Simulation summary

HSE06+rVV10 on r²SCAN+rVV10 geometries run on single Mo atom on suspended pristine single-layer 1H-WSe2, 2% biaxial tension applied (remark: not checked against measurements; the top is a crossing of two electronic states; assumes that the spin changes freely) finished: ΔE‡ for passage through the sheet from the most stable site = 2.61 eV
RPBE on r²SCAN+rVV10 geometries run on one Mo atom on defect-free freestanding single-layer 1T-SnS2 (remark: not checked against measurements; assumes that the spin changes freely) finished: ΔE‡ for passage through the sheet from the most stable site = 3.29 eV
r²SCAN+rVV10 run on one Hf atom on free-standing monolayer 1H-MoSe2 with one Mo vacancy (remark: not checked against measurements; leaving the opening costs more) finished: ΔE‡ for passage through the sheet from the most stable site = 6.72 eV
rev-vdW-DF2 on r²SCAN+rVV10 geometries run on lone Mo atom on a substrate-free pristine GaSe single layer (remark: not checked against measurements; the top is a crossing of two electronic states; assumes that the spin changes freely) finished: ΔE‡ for passage through the sheet from the most stable site = 2.95 eV
RPBE on r²SCAN+rVV10 geometries run on single Cu atom on freestanding GaS monolayer with one S vacancy in the top S layer (remark: not checked against measurements; leaving the opening costs more) finished: ΔE‡ for passage through the sheet from the most stable site = 1.57 eV
RPBE on r²SCAN+rVV10 geometries run on one Ir atom on free-standing monolayer 1H-MoS2 with two neighbouring empty S columns (remark: not checked against measurements; assumes that the spin changes freely; leaving the opening costs more) finished: ΔE‡ for passage through the sheet from the most stable site = 0.87 eV
r²SCAN+rVV10 run on one Y atom on free-standing monolayer 1T-PtS2 with one S vacancy in the upper face (remark: not checked against measurements) finished: ΔE‡ for passage through the sheet from the most stable site = 2.14 eV
RPBE on r²SCAN+rVV10 geometries run on single Al atom on freestanding GaSe monolayer with one Se vacancy in the top Se layer (remark: not checked against measurements; may not be converged; a lower state that displaces an atom of the sheet isn't counted) finished: ΔE‡ for passage through the sheet from the most stable site = 1.61 eV
rev-vdW-DF2 on r²SCAN+rVV10 geometries run on one Ti atom on free-standing graphene with a divacancy whose 4 rim atoms are replaced by O (remark: not checked against measurements; leaving the opening costs more; a lower state that displaces an atom of the sheet isn't counted) finished: ΔE‡ for passage through the sheet from the most stable site = 2.54 eV
RPBE on r²SCAN+rVV10 geometries run on one Ir atom on a free-standing 1H-WSe2 sheet with an isolated W vacancy (remark: not checked against measurements; leaving the opening costs more) finished: ΔE‡ for passage through the sheet from the most stable site = 4.17 eV
RPBE on r²SCAN+rVV10 geometries run on one Ir atom on free-standing pristine monolayer GaSe (remark: not checked against measurements; may not be converged; assumes that the spin changes freely) finished: ΔE‡ for passage through the sheet from the most stable site = 3.58 eV
rev-vdW-DF2 on r²SCAN+rVV10 geometries run on single Fe atom on freestanding GaS monolayer with one S vacancy in the top S layer (remark: not checked against measurements; leaving the opening costs more) finished: ΔE‡ for passage through the sheet from the most stable site = 2.81 eV